Computed values

Task: estimate the r2SCAN+rVV10 result for BaSr2Ge3S9 (space group P-1).
Answer: formation energy per atom -1.31 eV per atom

Task: estimate the r2SCAN result for Th2Tl (space group I4/mcm).
Answer: thorium electric field gradient (Vzz) -33.3 ×10²¹ V/m², electric field gradient asymmetry η at the thorium nucleus 0.90, absolute value of the nuclear quadrupole coupling constant of thorium 2507 MHz, highest pure quadrupole resonance frequency of thorium 674 MHz, thallium electric field gradient (Vzz) 33.3 ×10²¹ V/m² and electric field gradient asymmetry η at the thallium nucleus 0.00

Task: estimate the r2SCAN result for Cu2AgZn2Ga2 (space group C2/m).
Answer: (ρλ)_max (worst transport axis) 16.0 ×10⁻¹⁶ Ω m²

Q: What does r2SCAN give for ZrV2Mn3 (space group P4/mmm)?
A: The bare Drude plasma energy is 4.17 eV, the lowest unscreened intraband plasma energy over electric-field directions is 2.31 eV, the energy of the lowest-lying plasmon is 15.20 eV, the αs (opaque sample) is 45 %, the luminous transmittance of a 10 nm thick film is 24 % and the spectral extent of optical hyperbolicity is 0.00 eV.